Calculated properties

## amorphous InGaZnO4 of low density (4.75 g/cm³), In atom (bonded to 6 O; 2.76 Å from the defect) at interstitial H (charge -1; as a hydroxyl; nearest metals Ga at 2.4 Å, In at 2.5 Å, In at 2.6 Å, In at 2.8 Å and Ga at 3.0 Å)
r²SCAN results
remark: not checked against measurements; a learned potential made the glass; it may ionize in a larger cell; metals trap two of the electrons, and in HSE06 such forms are almost never as stable as charge +1; without the cell's charged background, about 0.2 eV higher per unit of positive charge; with the core hole its sign may differ
initial-state contribution to the In 1s binding energy shift from the average over In atoms in the defect-free film: -0.55 eV
initial-state ΔBE(In 1s) vs. the same atom without the defect: -0.48 eV